Crystal; Symmetry; Case; Functional; Shortest Ag–Ag distance [Å]
AgCu₈Au₉; C2/m; close pair; r2SCAN; 2.685